| Compound | Space group | Case | Theory | Result | measured |
|---|---|---|---|---|---|
| BiSbSeTe$_{2}$ | - | neutral Te vacancy ($\mathrm{V_{Te}}$) (next to 2 Bi and 1 Sb) in a sheet, supercell of 20 atoms | DFT (PBE) | calculated largest gap near E$_{F}$ 0.448 eV; calculated electronic gap between occupied and empty levels 0.448 eV | - |
| smithsonite (ZnCO3) | R-3c | neutral Zn vacancy, 40-atom cell | r2SCAN meta-GGA | net magnetic moment of the simulation cell (spin only) 2 μ_B; max. atomic spin moment m$_{s}$ 0.080 μ_B | - |
| LuAu2In | Fm-3m | Mg substituting for In, 1 in 8 | r2SCAN meta-GGA | DOS within ~0.4 eV of E$_{F}$ 0.375 states/eV per atom | - |
| Pt3ZnS6 | Cmmm | - | SevenNet-0 (machine-learned potential) | E$_{form}$ -0.30 eV/atom | - |
| CdI2 | R3m | sheet, 3 layers | r²SCAN+rVV10 | m$_{e}$* 0.45 mₑ | - |
| NbPdS$_{6}$Ta | - | freestanding sheet | DFT (PBE) | work function 5.53 eV | - |
| monoclinic C$_{5}$GeSi$_{4}$Sn$_{2}$ | Cm | - | DFT (PBEsol) | E$_{form}$ 0.31 eV/atom | - |
| orthorhombic IrO$_{4}$Ti | Cmmm | - | r²SCAN+rVV10 | DOS within ~0.4 eV of E$_{F}$ 0.350 states/eV per atom | - |
| cubic GeTe | Fm-3m | neutral Te-on-Ge antisite, 32-atom cell, Ge-rich | DFT (PBEsol) | energy of formation 1.10 eV | - |
| LiBeAs | P4/nmm | neutral Li vacancy, 48-atom cell | DFT (PBE) | mean outward relaxation of the nearest neighbours around the defect -0.014 Å; maximum host-atom displacement Δr$_{max}$ 0.080 Å | - |
| tetragonal FeMnNi | I4mm | - | SevenNet-l3i5 (machine-learned potential) | lowest zone-center optical phonon frequency (negative if imaginary) 196.0 1/cm | - |
| PdF2-type F$_{2}$Mg | - | (001) surface, 7.5 Å thick film | PBE0@PBE | calculated lowest direct bandgap 8.382 eV | bulk F2Mg (P42/mnm): optical gap 11.8 eV (single crystal, approximate one-photon absorption edge) |